First-principles data

When CdVO3 (space group Pnma) is calculated with r²SCAN+U, with HSE06's ε∞, the highest phonon frequency at Γ with the non-analytical term correction is 964 cm-1 and the refractive index for light polarised along the slowest principal axis is 2.02.

We ran r²SCAN, with HSE06's ε∞ on YTiRuO6 (space group Pna21) and found that its highest phonon frequency at Γ with the non-analytical term correction is 826 cm-1.

We ran r²SCAN+U, with HSE06's ε∞ on Gd2CuTiO6 (space group P21/c) and found that its highest phonon frequency at Γ with the non-analytical term correction is 714 cm-1 and its refractive index for light polarised along the slowest principal axis is 2.23.

When NiO (space group Fm-3m) is calculated with r²SCAN+U, with HSE06's ε∞, the highest phonon frequency at Γ with the non-analytical term correction is 593 cm-1.